Computed values

According to r2SCAN, Ir₃Se₆Te₂ (space group R3̄, #148) has a rigidity modulus of 57 GPa and a Young's modulus of elasticity of 140 GPa. According to r2SCAN, C₃Ti₂V (space group P3̄m1, #164) has a rigidity modulus of 212 GPa and a Young's modulus of elasticity of 508 GPa. At the r2SCAN+rVV10 level, AgNaPdSe₂ (space group C2/m, #12) shows a rigidity modulus of 10 GPa and a Young's modulus of elasticity of 27 GPa. According to r2SCAN, KLi3Te2 (space group C2/m) has a rigidity modulus of 9 GPa and a Young's modulus of elasticity of 24 GPa. At the r2SCAN+D4 level, ordered Hf₀.₂Ti₀.₈Se₂ (space group P3̄m1, #164) shows a rigidity modulus of 23 GPa and a Young's modulus of elasticity of 56 GPa. At the r2SCAN+rVV10 level, As₄BeCdGe₂ (space group I4̄, #82) shows a rigidity modulus of 42 GPa and a Young's modulus of elasticity of 104 GPa. At the r2SCAN+U level, Co2Te3O8 (space group C2/c) shows a rigidity modulus of 29 GPa and a Young's modulus of elasticity of 74 GPa. According to r2SCAN, antiperovskite Li3OBr (space group Pm-3m) has a rigidity modulus of 40 GPa and a Young's modulus of elasticity of 96 GPa. At the r2SCAN level, CaSTeZn (space group P3m1, #156) shows a rigidity modulus of 10 GPa and a Young's modulus of elasticity of 28 GPa. According to r2SCAN, InLiMo₂O₈ (space group C2/c, #15) has a rigidity modulus of 56 GPa and a Young's modulus of elasticity of 145 GPa. At the r2SCAN level, PdS₃Si (space group C2/m, #12) shows a rigidity modulus of 8 GPa and a Young's modulus of elasticity of 21 GPa. At the r2SCAN level, F₈Na₂Zn₃ (space group C2/m, #12) shows a rigidity modulus of 20 GPa and a Young's modulus of elasticity of 54 GPa.